Simulation summary

## TaNbMoAl$_9$ (#42), Fe$_{Al}$ (next to 8 Al, 2 Nb and 2 Ta), 1 in 27
HSE06 results
density of electronic states g(E) within roughly 0.4 eV on either side of the Fermi level: 0.126 states/eV per atom
DOS spin polarization near E$_F$: -20.67 %
total spin moment m$_s$ of the cell: 2.929 Bohr magnetons
largest atomic spin magnetic moment: 2.893 Bohr magnetons

## Nb$_4$Co$_3$ (#191)
LDA results
density of electronic states g(E) within roughly 0.4 eV on either side of the Fermi level: 1.106 states/eV per atom

## Y$_5$Ge$_3$ (#193), K$_{Y}$ (8-fold site), 1 in 20
HSE06 results
density of electronic states g(E) within roughly 0.4 eV on either side of the Fermi level: 0.333 states/eV per atom

## Ta$_2$NbSb (#131)
HSE06 results
density of electronic states g(E) within roughly 0.4 eV on either side of the Fermi level: 0.374 states/eV per atom

## CaLa$_2$Ni$_4$Ga$_2$ (#12), Mn$_{Ni}$ (4-fold site), 1 in 12
r2SCAN results
density of electronic states g(E) within roughly 0.4 eV on either side of the Fermi level: 0.624 states/eV per atom
DOS spin polarization near E$_F$: -2.76 %
total spin moment m$_s$ of the cell: 3.313 Bohr magnetons
largest atomic spin magnetic moment: 3.728 Bohr magnetons

## SmAu2Si2 (I4/mmm), Ca substituting for Sm, 1 in 5
HSE06 results
density of electronic states g(E) within roughly 0.4 eV on either side of the Fermi level: 0.410 states/eV per atom
DOS spin polarization near E$_F$: 41.68 %
total spin moment m$_s$ of the cell: 22.85 Bohr magnetons
largest atomic spin magnetic moment: 5.639 Bohr magnetons

## CoPt$_3$Ni$_3$ (#44)
HSE06 results
density of electronic states g(E) within roughly 0.4 eV on either side of the Fermi level: 0.349 states/eV per atom
DOS spin polarization near E$_F$: -30.97 %
largest atomic spin magnetic moment: 2.375 Bohr magnetons

## SnGe (#8), Bi$_{Ge}$ (site 4 of 4), 1 in 16
r2SCAN+SOC results
density of electronic states g(E) within roughly 0.4 eV on either side of the Fermi level: 0.200 states/eV per atom

## Hf$_2$NbSnS$_8$ (#10)
r2SCAN+D3(BJ)-ATM+SOC results
density of electronic states g(E) within roughly 0.4 eV on either side of the Fermi level: 0.262 states/eV per atom

## Nb$_2$MoAlC$_2$ (#156)
HSE06 results
density of electronic states g(E) within roughly 0.4 eV on either side of the Fermi level: 0.372 states/eV per atom

## CuGeAsTe (#160), As$_{i}^{0}$, 28-atom cell
r2SCAN+SOC results
density of electronic states g(E) within roughly 0.4 eV on either side of the Fermi level: 0.352 states/eV per atom

## Y3Ir2In4 (P-6), Au substituting for Ir (next to 3 In and 6 Y), 25% Au
HISS results
density of electronic states g(E) within roughly 0.4 eV on either side of the Fermi level: 0.369 states/eV per atom

## Nb2MoCu (P4/mmm), neutral Cu-on-Nb antisite, 32-atom cell
HISS results
density of electronic states g(E) within roughly 0.4 eV on either side of the Fermi level: 0.567 states/eV per atom

## In3NPSb (Cm), neutral Sb-on-P antisite (site 2 of 2), 36-atom cell
PBEsol results
density of electronic states g(E) within roughly 0.4 eV on either side of the Fermi level: 0.163 states/eV per atom

## In$_3$Se$_4$ (#166), Be$_{In}$ (3-fold site), 1 in 12
r2SCAN+D3(BJ) results
density of electronic states g(E) within roughly 0.4 eV on either side of the Fermi level: 0.162 states/eV per atom

## chi-WCo$_3$, Ga$_{Co}$, 5.56% Ga
PBEsol results
remark: doubtful: the cells may be in different spin or electronic states, so their differences needn't come from the stated change
density of electronic states g(E) within roughly 0.4 eV on either side of the Fermi level: 0.837 states/eV per atom

## Pd$_3$Se$_4$ (#166), Se$_{Pd}^{0}$ (next to 6 Se), 28-atom cell
r2SCAN+rVV10 results
density of electronic states g(E) within roughly 0.4 eV on either side of the Fermi level: 0.416 states/eV per atom

## Hf$_3$GeN$_2$ (#194), V$_{Hf}^{0}$ (6-fold site), 48-atom cell
PBEsol results
density of electronic states g(E) within roughly 0.4 eV on either side of the Fermi level: 0.330 states/eV per atom

## Cr$_3$Si$_4$ (#139), Ga$_{Si}$ (next to 6 Cr and 4 Si), 1 in 20
HSE06 results
density of electronic states g(E) within roughly 0.4 eV on either side of the Fermi level: 0.209 states/eV per atom

## WC-type niobium(III) nitride
WC results
density of electronic states g(E) within roughly 0.4 eV on either side of the Fermi level: 0.160 states/eV per atom

## NdCoSi$_3$ (#107)
r2SCAN+SOC results
density of electronic states g(E) within roughly 0.4 eV on either side of the Fermi level: 0.699 states/eV per atom
largest atomic spin magnetic moment: 2.860 Bohr magnetons
maximum absolute site-resolved orbital moment m$_{orb}$: 1.689 Bohr magnetons

## NbRh (#123)
r2SCAN+SOC results
density of electronic states g(E) within roughly 0.4 eV on either side of the Fermi level: 0.846 states/eV per atom

## TaWCr$_2$ (#123), Hf$_{Ta}$, 12.5% Hf
PBEsol results
density of electronic states g(E) within roughly 0.4 eV on either side of the Fermi level: 0.653 states/eV per atom

## Ni$_2$AuAgPb$_4$ (#10)
HSE06 results
density of electronic states g(E) within roughly 0.4 eV on either side of the Fermi level: 0.457 states/eV per atom

## Y$_4$SbBi$_3$ (#13)
HSE06 results
density of electronic states g(E) within roughly 0.4 eV on either side of the Fermi level: 0.101 states/eV per atom

## Nb$_5$Te$_4$ (#87), P$_{Te}$, 1 in 12
r2SCAN-L results
density of electronic states g(E) within roughly 0.4 eV on either side of the Fermi level: 0.612 states/eV per atom

## ZrPt$_6$Al (#123), Zr$_{Pt}^{0}$ (next to 4 Al and 8 Pt), 32-atom cell
PBEsol results
density of electronic states g(E) within roughly 0.4 eV on either side of the Fermi level: 0.350 states/eV per atom

## Cr$_2$Hf$_2$C$_3$ (#2), Mn$_{Cr}$, 1 in 10
HSE06 results
density of electronic states g(E) within roughly 0.4 eV on either side of the Fermi level: 0.277 states/eV per atom
DOS spin polarization near E$_F$: 11.49 %
total spin moment m$_s$ of the cell: 17.46 Bohr magnetons
largest atomic spin magnetic moment: 3.245 Bohr magnetons

## Heusler LiNi$_2$Ge, Au$_{Ni}$, 1 in 16
r2SCAN results
density of electronic states g(E) within roughly 0.4 eV on either side of the Fermi level: 0.574 states/eV per atom

## Ca$_2$Pt$_3$ZnSi$_4$ (#21), Sb$_{Si}$ (site 1 of 3), 1 in 12
HSEsol results
density of electronic states g(E) within roughly 0.4 eV on either side of the Fermi level: 0.312 states/eV per atom

## La$_2$Cu$_3$PtGe$_4$ (#115), V$_{Ge}^{0}$ (site 1 of 3), 30-atom cell
PBEsol results
density of electronic states g(E) within roughly 0.4 eV on either side of the Fermi level: 0.463 states/eV per atom

## ZrCuGaGe (#129), Li$_{Cu}$, 1 in 8
PBEsol results
density of electronic states g(E) within roughly 0.4 eV on either side of the Fermi level: 0.471 states/eV per atom